DFT results

otherwise clean Si(001)-2×1, strained by −3.0% in its plane, reaction SiH2* → SiH* + H* (decomposition of an adsorbed fragment; the group's H moves to a surface Si atom that is bonded to its site) bridging neighbouring atoms of two dimers in one row (Si and Si), 2.22 nm² cell / transition-state theory on r2SCAN+rVV10 (remark: this method missed its lab check on barriers; a spin crossing wasn't calculated; a state with two lone dangling bonds may have a lower, spin-polarized form) / log10 of the rate constant in s⁻¹ at 400 °C 5.7 / log10 of the rate constant in s⁻¹ at 600 °C 7.4 / log10 of the rate constant in s⁻¹ at 800 °C 8.4 / log10 of the rate constant in s⁻¹ at 1000 °C 9.2
silanol-terminated SiO₂(101) in the α-cristobalite structure, αOH = 4.9 OH/nm² (single silanols only), reaction W(CO)6 → W(CO)5* + CO (neutral ligand's displacement), 1.63 nm² supercell / transition-state theory on ωB97M-V//r2SCAN+rVV10 (remark: not checked against measurements) / log10(k/s⁻¹) from the adsorbed state at 300 °C -0.7 / log10(k/s⁻¹) from the adsorbed state at 400 °C 1.4
hydrogen-passivated (2×1) reconstruction of the silicon (001) surface, outside the reaction site, reaction Si2H5* + H* → SiH2* + SiH4(g) (elimination from an adsorbed fragment; the group's SiH3 leaves with the other site's H, and its Si atom bonds to that site) at the two atoms of one dimer (Ge-Si2H5 and Ge-H), 2.36 nm² supercell / transition-state theory on HSE06-D3(BJ)//r2SCAN+rVV10 (remark: not checked against measurements; a lower path may exist) / log10 of the rate constant in s⁻¹ at 400 °C -2.5 / log10 of the rate constant in s⁻¹ at 600 °C 1.6 / log10 of the rate constant in s⁻¹ at 800 °C 4.1 / log10 of the rate constant in s⁻¹ at 1000 °C 5.9